First-principles data

Formula  Space group  System  Theory  Remark  Formation energy [eV]
Ti2ZnSb3  P-4m2  neutral Ti vacancy, 24-atom cell, from the pure elements  HSE06  doubtful: it includes the strain energy of another functional's geometry  2.27
NbCo2Al3 intermetallic  P4/mmm  neutral niobium-on-aluminum antisite defect (8-fold site), relative to the pure elements, supercell of 24 atoms  HSE06  doubtful: it includes the strain energy of another functional's geometry  1.54
ordered ScTe0.5Se0.5  R-3m  neutral selenium self-interstitial, relative to the pure elements, supercell of 28 atoms  r2SCAN  -  2.21
indium gallium antimonide (InGa6Sb7)  P1  neutral gallium monovacancy (site 4 of 6), relative to the pure elements, supercell of 28 atoms  r2SCAN  -  2.43
VNiGa  I4mm  neutral V-on-Ni antisite, 27-atom cell, from the pure elements  BEEF-vdW  doubtful: it includes the strain energy of another functional's geometry  1.16
platinum palladium germanide (Pt2PdGe)  Fmmm  neutral germanium-on-palladium antisite defect, relative to the pure elements, supercell of 32 atoms  r2SCAN  -  1.76
Hf4GeC2S  P-6m2  neutral hafnium monovacancy (site 2 of 2), relative to the pure elements, supercell of 32 atoms  PBEsol  doubtful  5.07
barium scandium niobium oxide (Ba3Sc2NbO9)  P-3m1  neutral scandium monovacancy, relative to the pure elements, supercell of 30 atoms  r2SCAN+SOC  -  15.59
titanium nitride (Ti4N3)  Cmmm  neutral titanium monovacancy (4-fold site), N-rich case, periodic cell with 28 atoms  OFR2  doubtful: it includes the strain energy of another functional's geometry  -0.09
calcium lanthanum iron oxide (CaLa3Fe4O12)  Pm  neutral oxygen monovacancy (site 2 of 8), relative to the pure elements, supercell of 40 atoms  PBEsol  doubtful  3.41
CrAsSe  Pca21  neutral selenium monovacancy, relative to the pure elements, supercell of 24 atoms  PET-OMat-S (machine-learned potential)  -  2.62
PtSeTe  P3m1  neutral platinum self-interstitial, relative to the pure elements, supercell of 45 atoms  mBEEF  doubtful: it includes the strain energy of another functional's geometry  1.00
chromium aluminum phosphide (Cr6AlP)  Pm-3  neutral phosphorus monovacancy, relative to the pure elements, supercell of 32 atoms  MACE-MPA-0 (machine-learned potential)  -  4.30
vanadium(III) chloride  P-31m  neutral copper interstitial, V-rich case, periodic cell with 24 atoms  rVV10  -  0.45
La4Pd2Ag5 intermetallic  P-1  neutral silver monovacancy (site 3 of 3), relative to the pure elements, supercell of 33 atoms  r2SCAN+D3(BJ)  -  0.51
NbTi3C2N2  Cmmm  neutral titanium monovacancy (next to 2 C and 4 N), relative to the pure elements, supercell of 32 atoms  r2SCAN+SOC  doubtful: it includes the strain energy of another functional's geometry  4.03
RbNa2Cu3P2  R-3m  neutral P interstitial, 32-atom cell, from the pure elements  r2SCAN  -  1.77
TaMo15 intermetallic  Pm-3m  neutral molybdenum monovacancy (site 3 of 4), Ta-rich case, periodic cell with 32 atoms  r2SCAN+SOC  doubtful: it includes the strain energy of another functional's geometry  3.47
NpSbTe  P4/nmm  neutral Te vacancy, 24-atom cell, from the pure elements  PBEsol  -  3.26
calcium platinum copper germanide (Ca2Pt4CuGe3)  P-4m2  neutral platinum monovacancy (site 2 of 3), relative to the pure elements, supercell of 30 atoms  HSE06  doubtful: it includes the strain energy of another functional's geometry  1.38
ZrAuGe2  P4/mmm  neutral Zr vacancy, 32-atom cell, from the pure elements  HSE06  doubtful: it includes the strain energy of another functional's geometry  2.62
La8Ge3AsTe4  R-3m  neutral tellurium monovacancy (site 2 of 2), relative to the pure elements, supercell of 32 atoms  optPBE-vdW  doubtful: it includes the strain energy of another functional's geometry  4.25
Hf2VZn  P4/mmm  neutral Zn-on-V antisite, 32-atom cell, from the pure elements  PBEsol  doubtful: the cells may be in different spin or electronic states, so their differences needn't come from the stated change  -0.62
ordered Cd0.2Zn0.8Te  I-4  neutral tellurium monovacancy (next to 1 Cd and 3 Zn), relative to the pure elements, supercell of 30 atoms  HSE06  doubtful: it includes the strain energy of another functional's geometry  3.02
NbIrNi4 intermetallic  F-43m  neutral iridium monovacancy, relative to the pure elements, supercell of 24 atoms  r2SCAN  -  2.72
HfPdSn intermetallic  P63mc  neutral hydrogen interstitial, relative to the pure elements, supercell of 36 atoms  PBEsol  -  0.47
Hg2CdSTe2  C2  neutral cadmium monovacancy, relative to the pure elements, supercell of 24 atoms  PBEsol  -  1.98
Ca5Zn2Al intermetallic  Fmmm  neutral aluminum monovacancy, relative to the pure elements, supercell of 32 atoms  r2SCAN  -  1.11
iridium trioxide  R-3c  neutral iridium monovacancy, O-rich case, periodic cell with 32 atoms  SevenNet-0 (machine-learned potential)  -  5.45
TaHfS2Te2  P3m1  neutral tantalum-on-tellurium antisite defect (next to 3 Ta), relative to the pure elements, supercell of 24 atoms  r2SCAN+D3(BJ)  -  3.15
cadmium magnesium zinc oxide (CdMg4ZnO6)  Cm  neutral magnesium monovacancy (site 1 of 4), relative to the pure elements, supercell of 36 atoms  r2SCAN  -  9.01
titanium tantalum nitride (Ti5TaN6)  C2/m  neutral helium interstitial, relative to the pure elements, supercell of 36 atoms  PBEsol  -  4.95